1. solid Er(C9H15O2)3(bipy) (C9H15O2 has SMILES CC(C)C(=O)C=C([O-])C(C)C), crystal of discrete molecules packed in P1̄, 4 f.u. in the primitive cell: rev-vdW-DF2 Er-O bond length (avg.) 2.296 Å, Er-N bond length (avg.) 2.545 Å, intermolecular d_min(O···H) 2.33 Å, intermolecular d_min(C···H) 2.63 Å, shortest H···H contact between neighboring molecules 2.15 Å, intermolecular d_min(Er···C) 4.20 Å
2. 4H-SiC (P63mc), Cl on C's site next to Ga on Si's site, 4H polytype, charge +1, spin 1/2, on the hexagonal site of C and the hexagonal site of Si, about Cs symmetry, nucleus: Si with 4 C at 1.88 to 1.90 Å and 1 Si at 2.63 Å, 2.63 Å from the atom with the most spin, mean of 2 alike: DD-PBE0 on HSE06 geometries (remark: the isotropic part lacks core polarization) A_iso(²⁹Si) -28.4 MHz, axial component b of the ²⁹Si hyperfine tensor (A∥ = a + 2b) -1.08 MHz
3. Ga adsorbed on free-standing single-layer 2H-MoS₂: HSE06 (remark: such sites, shapes and spins missed their lab check) Ga atom height h relative to the outer atomic plane of the sheet at charge 0 1.96 Å, q_Bader(Ga), charge state 0 0.70 e
4. bare a-HfO₂, C atom (in C2H5S; bonded to 2 H, C and S) of reacted EtSH (split into C2H5S (on Hf) and H (on O)), adsorbate coverage of 0.84 per nm²: r2SCAN+rVV10 (remark: one small patch, and a learned potential made the glass; other products may be lower) d(C–H) 1.09 Å, interatomic distance between bonded C atoms 1.52 Å, d(C–S) 1.84 Å, vertical position with respect to the top non-H surface atom prior to adsorption 1.4 Å